lithium tungsten nitride (Li7W4N8) (R-3m) | DFT-r2SCAN | formation energy: -0.80 eV/atom
manganese boride (MnB3) (P-6m2) | DFT-r2SCAN | largest atom-resolved magnetic moment: 0.73 Bohr magnetons | net magnetization: 0.00 T | absolute spin polarisation at the Fermi level: 0.0 % | energy gain of the FM state over the most stable alternative spin configuration: -11 meV per magnetic atom
lithium calcium rhodium chloride (LiCaRhCl6) (P-31c), compare: mixture | DFT (LDA) | LDA equilibrium volume: 20.67 Å³ per atom | E_f (LDA): -1.683 eV/atom
lithium barium antimonide (LiBaSb) (P-62m) | HSEsol | formation energy: -1.06 eV/atom
lanthanum molybdenum oxide (LaMoO3) (Pnma) | DFT-r2SCAN | largest atom-resolved magnetic moment: 1.46 Bohr magnetons | net magnetization: 0.00 T | energy gain of the FM state over the most stable alternative spin configuration: -213 meV per magnetic atom
Ba2GaO3Cl (P4/nmm) | DFT-r2SCAN | calculated density: 5.72 g/cm3 | energy above the convex hull of competing phases: 51 meV atom⁻¹ | cohesion energy: 5.05 eV/atom
Gd2AsI2 (P-3m1) | r²SCAN+rVV10 (remark: the magnetic order is undecided) | largest atom-resolved magnetic moment: 7.05 Bohr magnetons | net magnetization: 0.00 T | absolute spin polarisation at the Fermi level: 0.0 % | energy gain of the FM state over the most stable alternative spin configuration: -4 meV per magnetic atom
Ruddlesden-Popper Sr3Mn2O7 | r²SCAN+U | formation energy: -2.65 eV/atom
KIOF4 (P1) | DFT-r2SCAN | optical dielectric constant calculated with r2SCAN: 2.12
K2CuNbSe4 (Fddd) | DFT-PBE | magnetic moment per atom: 0.00 μB per atom
TiH (P-42m) | DFT-PBEsol | calculated density: 4.28 g/cm3 | total density of states (TDOS) at EF: 0.77 per eV per atom
cesium technetium iodide (Cs2TcI6) (Fm-3m) | DFT-r2SCAN | formation energy: -1.01 eV/atom
MnAs2S4 (C2/c) | DFT-HSE06 | Heyd–Scuseria–Ernzerhof (HSE06) energy gap Eg: 2.24 eV
Co2Ge3S3 (R-3) | DFT-PBE | calculated density: 5.42 g/cm3 | energy above the convex hull of competing phases: 76 meV atom⁻¹ | cohesion energy: 4.16 eV/atom | total density of states (TDOS) at EF: 0.112 per eV per atom; vs lab value: CoGe1.5S1.5 (alloy, skutterudite-type, ordered anions, R3): density 5.57 g/cm³ (298 K, X-ray density)
lithium manganese nitride (Li5Mn4N6) (Cm) | DFT-r2SCAN | calculated density: 4.29 g/cm3 | energy above the convex hull of competing phases: 82 meV atom⁻¹ | cohesion energy: 3.85 eV/atom
La2O2Cl (I4/mmm) | r²SCAN+rVV10 | calculated density: 5.14 g/cm3 | energy above the convex hull of competing phases: 40 meV atom⁻¹ | cohesion energy: 6.46 eV/atom